cubic Co3Ta (space group No. 221), on the lattice of TaRu3; PBE; stiffness matrix element C12: 64.22 GPa; stiffness matrix element C44: 80.01 GPa; largest on-site spin moment: 0.840 Bohr magnetons; isotropic Poisson ratio (VRH): 0.239; isotropic aggregate VP: 3.885 km s⁻¹; polycrystalline shear wave velocity: 2.274 km s⁻¹
4H-copper; PBEsol; DOS near EF (about ±0.2 eV): 0.315 states/eV per atom; Fermi-surface average of vF: 10.15 10⁵ m/s